Computed values

HSE06 gives ZrTaV4 (F-43m) a mean atomic volume of 15.4 Å^3/atom.
PET-OMat-S (machine-learned potential) gives Lu2PtAg (P4/mmm) a mean atomic volume of 21.4 Å^3/atom.
r²SCAN+rVV10 predicts that VTiMo2Te8 (Pmm2) has a lowest Γ-point phonon frequency excluding acoustic modes (imaginary reported as negative) of 23.22 cm-1.
MACE-MPA-0 (machine-learned potential) gives HfSH2 (Pmn21) (at the lattice parameters of HfSeH2) a lowest Γ-point phonon frequency excluding acoustic modes (imaginary reported as negative) of 73.90 cm-1.